{"compound": "Mg4CuO5", "space_group": "C2/m", "method": "r²SCAN+U", "volume per atom [Å^3/atom]": 9.3}